Calculated properties

DFT (r2SCAN) run on NdNiP2 (#119) finished: bulk modulus K = 121 GPa
harmonic phonons (r2SCAN+U, with PBEsol+U's Born charges) run on F6MoY (#148) finished: softest zone-centre optic mode frequency (r²SCAN+U, negative when imaginary) = 62 cm⁻¹, r2SCAN+U maximum zone-center phonon frequency without the nonanalytic correction = 617 cm⁻¹, wavenumber of the softest cell-doubling mode from r²SCAN+U (negative when imaginary) = 47 cm⁻¹, lowest phonon frequency ω_min in r2SCAN+U (negative if imaginary, otherwise set to 0) = 0 cm⁻¹, maximum phonon frequency ω_max calculated with r²SCAN+U = 617 cm⁻¹, average vibrational frequency from r2SCAN with a Hubbard U correction = 256 cm⁻¹